crystal & space group & case & theory & remark & result \\
\hline
AlN & P6_3mc & wurtzite phase, under uniaxial compressive stress in the [2-1-10] direction & DFT-PBEsol & past the first instability in r2SCAN & compressive load per unit instantaneous area at 16% axial shortening 81.6 GPa; compressive load per unit instantaneous area at 18% axial shortening 98.0 GPa; compressive load per unit instantaneous area at 20% axial shortening 118.4 GPa; compressive load per unit instantaneous area at 22% axial shortening 141.5 GPa; compressive load per unit instantaneous area at 24% axial shortening 168.6 GPa; compressive load per unit instantaneous area at 26% axial shortening 198.0 GPa \\
Ru & P6_3/mmc & [0001] compression with full transverse and shear relaxation & DFT-r2SCAN & - & compressive load per unit instantaneous area at 0.8% axial shortening 4.81 GPa; compressive load per unit instantaneous area at 2% axial shortening 12.5 GPa; compressive load per unit instantaneous area at 4% axial shortening 26.0 GPa; compressive load per unit instantaneous area at 6% axial shortening 39.8 GPa; compressive load per unit instantaneous area at 8% axial shortening 52.3 GPa; compressive load per unit instantaneous area at 10% axial shortening 63.2 GPa \\
MoSi2 & I4/mmm & C11b structure, uniaxial compression along [110], all other stress components relaxed & RPBE & - & compressive load per unit instantaneous area at 12% axial shortening 64.5 GPa; compressive load per unit instantaneous area at 14% axial shortening 75.1 GPa \\
RuAl & Pm-3m & [100] compression with full transverse and shear relaxation & DFT-PBEsol & - & compressive load per unit instantaneous area at 12% axial shortening 45.4 GPa; compressive load per unit instantaneous area at 14% axial shortening 56.7 GPa; compressive load per unit instantaneous area at 16% axial shortening 67.9 GPa \\